Simulation summary

The reaction O-ZrCl3* + H2O → O-ZrCl2(OH)* + HCl (co-reactant's ligand exchange; following O-H* + ZrCl4 → O-ZrCl3* + HCl; the grafted Zr is bonded to one O and two OH of the surface) on (0001) surface of α-Al2O3, hydroxylated with 15.3 bridging OH per nm² (slab area 1.37 nm² per cell) was studied in r2SCAN+rVV10, where its change in the cell's outward dipole (after the step, with any gaseous product gone, from the surface before the step) equals 0.34 e Å. Within RPBE//rev-vdW-DF2, the reaction Ru(Me-amd)(CO)2* → Ru(CO)2* + Me-amd* on Al/Ru-terminated RuAl(110) (Me-amd: N,N'-dimethylacetamidinate) (remark: only an estimate, as no saddle converged) is found to have an activation barrier from the adsorbed reactant of 0.77 eV. Within r2SCAN+rVV10//rev-vdW-DF2, *CF2O → *CFO + *F over Ir(100) (remark: not checked against measurements) is found to have a reaction energy (each species adsorbed separately) of -1.00 eV. Within r2SCAN+rVV10 on r2SCAN geometries, an added cobalt atom in densified amorphous SiO2 (most stable site in each amorphous cell, cell-averaged) (remark: not checked against measurements; the glass is a bond-switching model; charge or spin leaves the guest in some cells; inside a band) is found to have a transition level above valence band (+3/+2) of -0.99 eV. Within B2GP-PLYP-D3(BJ)//ωB97X-D3(BJ), the gas-phase dissociative electron attachment e⁻ + Hf(SiCl3)(NMe2)3 → Hf(SiCl3)(NMe2)2⁻ + NMe2 (remark: not checked against measurements; a ground state's spin is unsure) is found to have a thermochemical threshold energy at 0 K of 3.65 eV. Vanadium replacing Si in sinoite (Si2N2O) (charge -2, spin 3/2, about C1 symmetry, nucleus: V with 1 O at 1.92 Å and 3 N at 2.04 to 2.05 Å, part of the defect and with the most spin) was studied in PBEsol on HSE06 geometries, where its net spin on the atom (in its Voronoi cell) equals 2.474 electrons. The band of the bend of OH bonded to Ge (one mode per cell) at the reacting site before the step Ge-O-H* + Hf(NMe2)4 → Ge-O-Hf(NMe2)3* + HNMe2 (earlier: GeCl4 binds at O-H and loses Cl as HCl, then H2O replaces the grafted group's Cl with OH, releasing HCl (three times)) on low-cristobalite SiO2(101) (single-silanol coverage: 4.9 nm⁻²) (supercell cross-section 1.6 nm²) was studied in r2SCAN+rVV10 (remark: not checked against measurements), where its infrared intensity (per cell, field normal to the surface) equals 4.3 km/mol. An isolated [001] nanowire with a diameter of 1.32 nm, made of ZrSi2 (Cmcm) (wire stoichiometry Zr10Si20, 30 atoms in the 1D unit cell) was studied in r2SCAN (remark: not checked against measurements), where its excess energy over the bulk crystal (0 K) equals 0.561 eV/atom and its excess energy per nominal surface area (0 K) equals 1.77 J/m². Within HSE06, O at an interstitial site in amorphous Ga-Zn oxide (Ga:Zn = 1:1 at. ratio) (mean over sites, Fermi level at the conduction band minimum, against ½O2) (remark: a learned potential made the glass; not checked against measurements, and a related check on crystals missed) is found to have a formation energy (charge 0) of 1.01 eV and a formation energy (charge -2) of -1.85 eV. Within HSE06-D3//r2SCAN+rVV10, atomic N adsorbed on β-Si3N4(0001) with 6.0 Cl and 6.0 NH per nm² (coverage 0.67 per nm²) (remark: not checked against measurements; at best metastable, as a reacted form is lower in r2SCAN+rVV10; a bond of the surface opens) is found to have an adsorption energy (negative if bound) of -1.12 eV and an adsorption energy (against half a free N2 molecule) of 3.78 eV. Within r2SCAN, Mn_Si in beta-SiC (net magnetization 2 μB (q = +1), 3 μB (q = 0)) is found to have a mass-weighted displacement ΔQ between the charge states (+1/0) of 0.78 amu^½ Å and a largest displacement of an atom between the charge states (+1/0) of 0.07 Å. A Ga atom (neighbours O at 1.87, 1.89, 1.99, 2.04 and 2.09 Å; nearest metal Ga at 2.80 Å; 2.22 Å from the defect) at an O vacancy holding two H (charge +1; as two H on metals; the missing O was bonded to 2 Ga and 1 Zn; nearest metals Ga at 1.8 Å, Ga at 2.2 Å, Zn at 2.3 Å, Ga at 2.9 Å and Ga at 3.2 Å) in amorphous gallium-zinc oxide (5:1 Ga:Zn) was studied in HSE06 on r2SCAN geometries (remark: a learned potential made the glass; the structure isn't a minimum in HSE06; this form is never the stable one in HSE06), where its net s spin on the atom (in its PAW sphere) equals -0.001 electrons, its net p spin on the atom (in its PAW sphere) equals 0.000 electrons and its net d spin on the atom (in its PAW sphere) equals 0.000 electrons.